DFT results

ε-Ag₃Sn (Pmmn), shear strain of +3% between the [010] and [001] directions by hybrid DFT (HSE06) => electronic density of states near the Fermi level (within about 0.2 eV) 0.227 states/eV per atom, E(ε) − E(0) 1.567 meV atom⁻¹, shear component of the stress tensor 0.798 GPa
cubic Cu-In compound CuIn₄ (Im3̄m) by MS0 => electronic density of states near the Fermi level (within about 0.2 eV) 0.376 states/eV per atom
trigonal V-W-Zn compound VWZn (P3m1), ε_biax = -2% in the (112̄0) plane by DFT (PBEsol) => electronic density of states near the Fermi level (within about 0.2 eV) 0.689 states/eV per atom, average v_F 3.216 10⁵ m/s, E(ε) − E(0) 15.29 meV atom⁻¹, average in-plane stress (tensile positive) -9.095 GPa
hexagonal Fe-Ag-Al-Ga compound FeAg₂Al₃Ga₃ (P6̄2m) by DFT-LDA => electronic density of states near the Fermi level (within about 0.2 eV) 0.597 states/eV per atom
Hf2V3N5 (P-6m2), on the lattice of Nb2V3N5 by DFT-LDA => electronic density of states near the Fermi level (within about 0.2 eV) 0.371 states/eV per atom
orthorhombic Mg-Al compound Mg₂Al (Cmcm) by LDA (VWN) (remark: doubtful) => electronic density of states near the Fermi level (within about 0.2 eV) 0.469 states/eV per atom
trigonal MoSiO₂ (P3m1), at 4 gigapascals by DFT (r2SCAN) => electronic density of states near the Fermi level (within about 0.2 eV) 0.289 states/eV per atom, average v_F 6.077 10⁵ m/s
tetragonal Mg-Y compound MgY₂ (I4/mmm), in the MgLa₂ lattice by LDA (VWN) => electronic density of states near the Fermi level (within about 0.2 eV) 1.786 states/eV per atom, average v_F 1.804 10⁵ m/s
cubic niobium(II) oxide (Pm3̄m) by SCAN => electronic density of states near the Fermi level (within about 0.2 eV) 0.323 states/eV per atom
tetragonal ZrHg₂Sb (zirconium mercury antimonide) (I4̄m2), ε_biax = -0.8% in the (001) plane by SCAN+rVV10 => electronic density of states near the Fermi level (within about 0.2 eV) 0.437 states/eV per atom, average v_F 5.112 10⁵ m/s, E(ε) − E(0) 1.420 meV atom⁻¹, average in-plane stress (tensile positive) -1.389 GPa
orthorhombic Nb-Ni compound Nb₅Ni (Cmmm) by WC => electronic density of states near the Fermi level (within about 0.2 eV) 1.015 states/eV per atom
tetragonal Nb-W-Co compound Nb₅WCo₄ (P4/mmm), uniaxially strained by -0.75% along [001] by HISS => electronic density of states near the Fermi level (within about 0.2 eV) 0.563 states/eV per atom
trigonal Au-Cu-In-Bi compound Au₃CuInBi (P3m1) by DFT (PBEsol) => electronic density of states near the Fermi level (within about 0.2 eV) 0.385 states/eV per atom
tetragonal BaAl₂SnO₆ (barium aluminum tin oxide) (P4/mmm), at 4 gigapascals by BEEF-vdW => electronic density of states near the Fermi level (within about 0.2 eV) 0.254 states/eV per atom
monoclinic NiTlSe (nickel thallium selenide) (C2/m), in the PtTlSe lattice by DFT (r2SCAN) => electronic density of states near the Fermi level (within about 0.2 eV) 0.308 states/eV per atom
ReCo2Si (Fm-3m), on the lattice of MnCo2Si by WC => electronic density of states near the Fermi level (within about 0.2 eV) 1.627 states/eV per atom, average v_F 1.950 10⁵ m/s, electron spin polarization in an energy window around E_F -33.17 %, largest atomic spin magnetic moment 0.505 μ_B